Simulation summary

[HSE] Ca/Ge co-substituted wurtzite GaN with cation-site fractions of 4.17% Ca and 4.17% Ge, zero stress, one Ga44Ca2Ge2N48 special quasirandom structure (SQS) (remark: the same calculation in r2SCAN+rVV10 missed its lab check): ε∞ (E ⊥ c) = 5.12, high-frequency relative permittivity ε_∞ along c = 5.24
[ωB97M-V/SMD//B3LYP-D4] first TS of aqueous H2SO5-mediated Si-Ge bond oxidation in the SiGe model cluster SiH(OH)2-GeH3, 3 further explicit waters, etchant at 1 mol/L, its parts already together, multistep oxidation; at this point: Si-O forms and 2 H transfers: Si(central)–Ge(leaving) Wiberg index = 0.93, IAO charge on the central Si atom = 1.26 e, IAO atomic charge on the departing Ge atom = 0.18 e, WBI of the forming Si–O bond = 0.11
[RPBE//rev-vdW-DF2] Al(C2H5)F adsorbed on Al-terminated D023-ZrAl3(110) (remark: the same calculation in rev-vdW-DF2 missed its lab check): ΔE_form (ref. Al(s), CH4(g), HF(g), H2(g)) = -0.43 eV
[RPBE on r2SCAN geometries] V substituted at the W position in non-crystalline W4N, mean value over the sites sampled (remark: not checked against measurements; a learned potential made the glass; some hops differ from the host atom's; sites were chosen for an easy hop of the host's atom): vacancy binding energy, E_b, with a neighbouring W vacancy (positive if attractive) = -0.08 eV, Q − Q_self for the vacancy hop, with W as the self-diffusing atom (barrier difference less binding) = -0.04 eV
[binary-encounter-Bethe (BEB) theory on G0W0 levels//ωB97X-D3(BJ)] gaseous HiPr-amd, name: N,N'-diisopropylacetamidine (remark: this method missed its lab check): maximum total electron ionization cross section σ_max = 28.0 Å²
[HSE06 ΔSCF on r2SCAN+rVV10 geometries] clean m-HfO2(001), C atom (in C3H7O; bonded to H, O and 2 C) of reacted iPrOH (split into C3H7O (on Hf) and H (on O)), adsorbate coverage of 0.95 per nm² (remark: not checked against measurements; the surface is metastable, as it has a lower form; other products may be lower): C 1s core-level shift (CLS) vs. C bonded to H, O and 2 C in gas-phase iPrOH = -0.46 eV
[HSE] alpha-gallium nitride, substitutional zinc on the gallium site neighboring substitutional lithium on the gallium site (Zn_{Ga}–Li_{Ga}), lowest-energy configuration for each charge state (remark: the pair may not be bound; not checked against measurements): variation in defect formation energy with Fermi level at the top of the valence band, charge state -3, isotropic volume change of -1.5% = 89 meV, variation in defect formation energy with Fermi level at the top of the valence band, charge state -3, isotropic volume change of +1.5% = -100 meV, strain-induced shift in formation energy under -2% in-plane biaxial strain on (001), q = -3, E_F = E_VBM = -20 meV, strain-induced shift in formation energy under +2% in-plane biaxial strain on (001), q = -3, E_F = E_VBM = -522 meV, change in defect formation energy at -1% strain under uniaxial stress along [100] for charge state -3, most favorable orientation, Fermi level at the VBM = -111 meV, change in defect formation energy at +1% strain under uniaxial stress along [100] for charge state -3, most favorable orientation, Fermi level at the VBM = -124 meV
[r2SCAN on HSE06 geometries] wurtzite aluminum nitride, substitutional magnesium on the aluminum site neighboring substitutional lithium on the aluminum site (Mg_{Al}–Li_{Al}), charge 0, spin 3/2, about Cs symmetry, nucleus: Al with 4 N at 1.86 to 1.89 Å, 1.86 Å from the atom with the most spin, mean of 2 alike (remark: the isotropic part lacks core polarization): ²⁷Al isotropic hyperfine coupling constant = -9.30 MHz, ²⁷Al dipolar hyperfine coupling b (A_∥ = a_iso + 2b) = 0.34 MHz
[r2SCAN on HSE06 geometries] HfSiO4 in I41/amd, F on O's site next to Y on Hf's site, charge +1, spin 1/2, about Cs symmetry, nucleus: O with 1 Si at 1.61 Å, 1 Y at 2.20 Å and 1 Hf at 2.23 Å, 2.98 Å from the atom with the most spin, mean of 2 alike (remark: the sign means little, as η is near 1): ¹⁷O quadrupole coupling constant = -2.22 MHz
[HSE] Ge•(Si₂Ge) dangling bond near the relaxed Si0.5Ge0.5(001)/SiO2 boundary, 0.5 Å into the Si0.5Ge0.5 from interface 2, total charge +1, reaction: Ge-H + H in a bond of the channel → bare Ge + H2 (remark: one path at one site in one model; this method missed its lab check): activated-complex energy relative to an isolated uncharged dangling bond, H2 in vacuum and a hole at the Si0.5Ge0.5 valence-band top = 1.12 eV, relative energy of the final state (zero = isolated neutral dangling bond + H2 gas + hole at E_V of Si0.5Ge0.5) = 0.30 eV
[HSE06 on r2SCAN geometries] Ga-Zn-O in the amorphous phase (Ga:Zn at. ratio 5:1), O atom (bonded to 2 Ga and 1 Zn; 3.24 Å from the defect) at interstitial H (charge -1; as H on metal; nearest metals Ga at 1.5 Å, Ga at 2.7 Å, Ga at 2.8 Å, Ga at 3.2 Å and Zn at 3.4 Å) (remark: such values missed their lab check; a learned potential made the glass; usually not the lowest form at this charge): C_Q(¹⁷O) = 5.15 MHz
[r2SCAN+rVV10] trisilylamine adsorbed on hydroxylated wurtzite ZnO(0001), with 5.6 bridging OH per nm², coverage 0.92 per nm², intact (remark: the slab has an unscreened polarization field; at best metastable, as a reacted form is lower in r2SCAN+rVV10; a bond of the surface opens): net charge of the adsorbed species by Bader partitioning = 0.36 e, change in vacuum level on adsorption = 1.40 eV
[PBEsol (partly with r2SCAN force constants) + T-matrix] indium gallium zinc oxide in R3m, rhombohedral, substitutional selenium on the oxygen site (Se_{O}), ordered structure, O site coordinated by 1 Ga and 3 Zn, neutral charge state (remark: not checked against measurements; the real, disordered material conducts heat much less well): lowest phonon scattering resonance frequency (sharp or broad) from phase-shift analysis = 2.1 THz
[r2SCAN+rVV10] initially clean Ir(100) after adsorption of 13.6 S atoms per nm², reaction 1/2 S2(g) → S(surface), in-plane supercell area: 1.18 nm2 (remark: this method missed its lab check; a rebuilt layer, which a real surface needn't reach): mean energy of reaction for building up this coverage from zero = -2.06 eV, mean reaction energy between 10.2 nm⁻² and this coverage = -0.38 eV
[RPBE on r2SCAN geometries] CNTi2 in I4_1/amd, tetragonal, Nb_{i} diffusion, chemically ordered alloy (remark: not checked against measurements): energy barrier for migration parallel to [010] = 1.55 eV, 3D migration barrier = 2.19 eV, transition-state solution energy of Nb, highest saddle, vs. elemental bulk Nb = 10.17 eV, relative energy of the true interstitial configuration, referenced to the most stable configuration with the atom on a host site = 1.08 eV, migration barrier for purely interstitial diffusion, without occupying a host lattice site = 1.11 eV
[r²SCAN] hexagonal lanthanum oxide, substitutional aluminum on the lanthanum site (Al_{La}), charge -1, Cs but nearly C3v symmetry, local vibrational mode: the 3rd highest of 4, mostly of atoms other than the defect's Al: modal KE fraction (O neighbour, 1.81 Å from defect Al) = 0.33, proportion of the vibrational mode's kinetic energy carried by an O neighbour 1.79 Å away from the Al of the defect (greatest share of 3 such neighbours) = 0.28, KE(O)/KE(mode) for O at 1.79 Å from defect Al (2nd highest ratio of 3 such atoms) = 0.21, KE(O)/KE(mode) for O at 1.79 Å from defect Al (3rd highest ratio of 3 such atoms) = 0.11, KE(defect Al)/KE(mode) = 0.04